Computed values

| Crystal | Symmetry | System | Method | Remark | Result |
|---|---|---|---|---|---|
| monoclinic MgZnMo2O8 | P2 | +2.25% shear strain between [010] and [001] | AM05 | doubtful: the differences between the cells may be largely numerical noise or rounding | hole effective mass (harmonic mean over directions) 2.269 m_e |
| Rb5RhSeO2 | P4/mmm | - | BEEF-vdW | doubtful | hole effective mass (harmonic mean over directions) 4.095 m_e |
| rhombohedral SbSnPS6 | R3 | - | MACE-MPA-0 (machine-learned potential) | without LO-TO splitting | top zone-centre optical mode 359 1/cm |
| BaPdS2 | Cmcm | -3% biaxial strain in the (001) plane | TASK | doubtful | effective mass of electrons 0.72 m_e |
| CsAlS2 | C2/c | - | DFT (PBEsol) | - | cell volume per atom 30.0 Å³/atom |
| trigonal W2MoS2Se4 | P3m1 | - | r2SCAN+D3(BJ) | - | unit-cell edge length a 3.253 Å; lattice constant c 19.83 Å; calculated density 7.711 g/cm³; mean NN distance 2.487 Å |
| orthorhombic Ti2Rh4NiPd | Cmmm | - | PET-OMat-S (machine-learned potential) | - | heat of formation -0.59 eV per atom |
| rhombohedral Cs4BeAs2 | R-3m | - | DFT (PBEsol) | - | effective mass of electrons 0.29 m_e |